Calculated properties

r²SCAN with dielectric-dependent hybrid r²SCAN band edges gives the AlN (0001)/a-SiO2 interface (remark: a learned potential made the glass; doubtful; this method missed its lab check) an internal photoemission barrier of 7.68 eV.

r²SCAN+rVV10 with HSE06 band edges gives Sb (0001) in contact with sinoite-type Si2N2O (010) an n-type Schottky barrier height of 4.14 eV.

r²SCAN+rVV10 predicts that two-layer VAgP2Se6 (remark: this method failed a lab check: work of separation) has a work of adhesion (Wad) of 0.262 J m⁻².

r²SCAN+rVV10 gives CuZn(110) on B-ended TiB2(0001) (aluminium diboride structure) a separation work of 3.76 J m⁻², a work of adhesion (capped at twice the metal surface energy) of 3.23 J m⁻², a θc of 0 deg and an interfacial spacing d of 1.86 Å.